DFT results

With a mean-field microkinetic model on RPBE//rev-vdW-DF2 (worse than guessing on published processes), we obtain for thermal ALD of Mo on Mo(110) from Mo(C6H6)2, then HCHO (doses: 10 Pa for 2 s then 100 Pa for 10 s, with 5 s purges) (remark: this model missed its lab check; the model has no sink for the precursor's carbon, so any that stays limits growth; saturation is unsure, as dense layers rebuild the surface; no growth of Mo, with solid C favoured; that may be false, as this functional puts deposition too far uphill; the precursor alone deposits more if its residues can form a compound) a net GPC (Mo, 300 °C) of 0.00 atoms/nm² and a net GPC (Mo, 400 °C) of 0.00 atoms/nm².
With DFT-r2SCAN, we obtain for an O atom (bonded to 1 In and 3 Zn at 1.95 to 2.09 Å) in amorphous In-Zn-O with In:Zn = 1:3 (defect-free quenched configuration #2) (remark: such values missed their lab check; a learned potential made the glass) a ¹⁷O quadrupole coupling C_Q (eQV_zz/h) of -1.74 MHz and a quadrupole asymmetry parameter η of 0.75.